* Sc3Au2Si4 (scandium gold silicide) (C2/m): PBEsol density of states within about 0.2 eV of the Fermi energy 0.411 states/eV per atom
* Hf6NO (R-3), at 1.5 GPa: HSE06 density of states within about 0.2 eV of the Fermi energy 0.297 states/eV per atom
* L10 NiFe: LDA density of states within about 0.2 eV of the Fermi energy 0.774 states/eV per atom, mean Fermi speed 3.843 10⁵ m/s, spin polarisation in the vicinity of the Fermi level -1.21 %, maximum site-projected spin moment 2.279 Bohr magnetons, MAE (positive for easy axis) 0.069 meV/atom, MAE per unit volume (positive for easy-axis anisotropy) 1.074 MJ/m³ [experimental value: Fe0.5Ni0.5 (alloy, Fm-3m): ordered moment = 2.54 μB (single crystal, for Fe, 300 K, disordered, neutron scattering); NiFe (L1_0, P4/mmm): magnetic anisotropy constant = 1.3 MJ/m³ (298 K)]
* Fe6CoAl intermetallic (P4/mmm): LDA density of states within about 0.2 eV of the Fermi energy 0.894 states/eV per atom, spin polarisation in the vicinity of the Fermi level -10.40 %, maximum site-projected spin moment 2.217 Bohr magnetons
* TiW5Al2 intermetallic (P-4m2): AM05 density of states within about 0.2 eV of the Fermi energy 0.454 states/eV per atom
* Fe2AlS2 (iron aluminum sulfide) (I4/mmm), at the lattice parameters of Fe2TlS2: AM05 density of states within about 0.2 eV of the Fermi energy 0.324 states/eV per atom
* Ta2SiSeTe (P3m1): HSE06+D3(BJ) density of states within about 0.2 eV of the Fermi energy 0.188 states/eV per atom
* CaCd5As4 (calcium cadmium arsenide) (P-3m1): r2SCAN density of states within about 0.2 eV of the Fermi energy 0.088 states/eV per atom